Simulation summary

vdW-DF-C09 run on Pt6Ag5 (100) surface in No. 12, 22.1 Å thick film finished: density of states within about 0.2 eV of the Fermi energy = 0.758 states/eV per atom
r²SCAN run on CoNi2 in P-3m1, (0001) surface, 18.0 Å film finished: density of states within about 0.2 eV of the Fermi energy = 0.981 states/eV per atom, spin polarisation near the Fermi level = -71.23 %, largest local magnetic moment (spin contribution) = 1.915 μB
HSE06 run on Nb2W3Mo4 (10-10) surface in No. 164, 7.7 Å thick film finished: density of states within about 0.2 eV of the Fermi energy = 0.571 states/eV per atom
GAM run on Ba2PdCuP2 (11-20) surface in No. 187, 8.3 Å thick film finished: density of states within about 0.2 eV of the Fermi energy = 0.560 states/eV per atom
r²SCAN run on Ta5Mn4Fe (101) surface in No. 123, 8.9 Å thick film finished: density of states within about 0.2 eV of the Fermi energy = 0.539 states/eV per atom, spin polarisation near the Fermi level = 17.89 %, largest local magnetic moment (spin contribution) = 4.022 μB
rMS-RPBEl run on Mg8ScPt6 (11-20) surface in No. 148, 7.7 Å thick film finished: density of states within about 0.2 eV of the Fermi energy = 0.425 states/eV per atom
HSE12s run on BaSrRhO3 (100) surface in No. 12, 19.6 Å thick film finished: density of states within about 0.2 eV of the Fermi energy = 0.248 states/eV per atom
optPBE-vdW run on LaIrSn3 (100) surface in No. 107, 9.5 Å thick film (remark: doubtful) finished: density of states within about 0.2 eV of the Fermi energy = 0.477 states/eV per atom
PBEsol run on TaVMo in P4/nmm, (100) surface, 4.7 Å film finished: density of states within about 0.2 eV of the Fermi energy = 1.109 states/eV per atom
r2SCAN+SOC run on MgPtIn (100) surface in No. 107, 8.7 Å thick film finished: density of states within about 0.2 eV of the Fermi energy = 0.326 states/eV per atom
PBEsol run on BaGaAl (11-20) surface in No. 187, 4.4 Å thick film (remark: doubtful) finished: density of states within about 0.2 eV of the Fermi energy = 0.545 states/eV per atom
LDA+U+SOC run on SrLa2, thin film exposing the (110) face, thickness t ≈ 8 Å finished: density of states within about 0.2 eV of the Fermi energy = 1.651 states/eV per atom